{"formula": "the reaction Mo(N(CH3)2)4* → Mo(CH3NCH2)(N(CH3)2)3* + H* on Si-terminated Mo5Si3(110)", "xc": "rev-vdW-DF2", "breaking C-H bond distance at the TS [Å]": 1.61, "modulus of the imaginary harmonic frequency of the transition structure on a rigid slab [cm⁻¹]": 957, "net Bader charge of the adsorbate at the transition state [e]": -1.06, "ZPE correction to the forward barrier [eV]": -0.18}
{"formula": "the reaction CH3CH2CH2CH2* → CH3CH2CHCH2* + H* on Rh(100)", "xc": "rev-vdW-DF2", "breaking C-H bond distance at the TS [Å]": 1.37, "modulus of the imaginary harmonic frequency of the transition structure on a rigid slab [cm⁻¹]": 329, "net Bader charge of the adsorbate at the transition state [e]": -0.04, "ZPE correction to the forward barrier [eV]": -0.10}
{"formula": "surface dissociation step CH₃* + * → CH₂* + H* on Al/Ru-terminated RuAl(110)", "xc": "rev-vdW-DF2", "breaking C-H bond distance at the TS [Å]": 1.59, "modulus of the imaginary harmonic frequency of the transition structure on a rigid slab [cm⁻¹]": 817, "net Bader charge of the adsorbate at the transition state [e]": -0.56, "ZPE correction to the forward barrier [eV]": -0.10}
{"formula": "reaction Ti(N(CH3)2)2Cl2* → Ti(CH3NCH2)(N(CH3)2)Cl2* + H* on Si-terminated C54-TiSi2(111) precovered with 17.6 Ti per nm²", "case": "periodic surface cell of 1.36 square nanometres", "xc": "rev-vdW-DF2", "breaking C-H bond distance at the TS [Å]": 1.33, "modulus of the imaginary harmonic frequency of the transition structure on a rigid slab [cm⁻¹]": 860, "net Bader charge of the adsorbate at the transition state [e]": -2.40, "ZPE correction to the forward barrier [eV]": -0.14}
{"formula": "reaction Ir(C2H4)2(acac)* → Ir(CH3C(O)CC(CH3)O)(C2H4)2* + H* on Ir(211) precovered with 2.2 B per nm²", "case": "1.82 nm² cell, acac: acetylacetonate", "xc": "rev-vdW-DF2", "breaking C-H bond distance at the TS [Å]": 1.51, "modulus of the imaginary harmonic frequency of the transition structure on a rigid slab [cm⁻¹]": 892, "net Bader charge of the adsorbate at the transition state [e]": -0.62, "ZPE correction to the forward barrier [eV]": -0.23}
{"formula": "bond scission step Co(CH₂CHCH₂)(CO)₃* → Co(CH₂CHCH)(CO)₃* + H* on the Co/Si-terminated (100) facet of CoSi at an initial coverage of 6.4 Cl* per nm²", "case": "periodic surface cell of 1.56 square nanometres", "xc": "rev-vdW-DF2", "remark": "the barrier may be too high, as the path starts above the reactants' lowest state; the surface itself rearranges; the layer rearranges into a higher form than its reference, and a lower one may exist", "breaking C-H bond distance at the TS [Å]": 1.43, "modulus of the imaginary harmonic frequency of the transition structure on a rigid slab [cm⁻¹]": 392, "net Bader charge of the adsorbate at the transition state [e]": -0.32, "ZPE correction to the forward barrier [eV]": -0.15}
{"formula": "reaction MoH2(EtCp)2* → MoH2(cyclo[C(CHCH3)CHCHCHCH])(EtCp)* + H* on Mo(110) precovered with 1.7 (EtCp) per nm²", "case": "periodic surface cell of 1.75 square nanometres", "xc": "rev-vdW-DF2", "breaking C-H bond distance at the TS [Å]": 1.61, "modulus of the imaginary harmonic frequency of the transition structure on a rigid slab [cm⁻¹]": 1026, "net Bader charge of the adsorbate at the transition state [e]": -1.78, "ZPE correction to the forward barrier [eV]": -0.16}
{"formula": "surface dissociation step CH₃NHCH* + * → CH₃NHC* + H* on Co/Si-terminated CoSi₂(110)", "xc": "rev-vdW-DF2", "breaking C-H bond distance at the TS [Å]": 1.57, "modulus of the imaginary harmonic frequency of the transition structure on a rigid slab [cm⁻¹]": 665, "net Bader charge of the adsorbate at the transition state [e]": -0.55, "ZPE correction to the forward barrier [eV]": -0.16}